Calculated properties

Task: estimate the PBEsol on HSE06 geometries result for the F-As pair (F_i–As_N) in wurtzite GaN (charge 0, spin 1/2, about Cs symmetry, nucleus: Ga with 4 N at 1.97 to 2.01 Å and 1 F at 2.04 Å, 3.79 Å from the atom with the most spin, mean of 2 alike) (remark: this charge is never the stable one).
Answer: ⁶⁹Ga quadrupole coupling constant -5.90 MHz and Voronoi atomic spin population ρ -0.001 electrons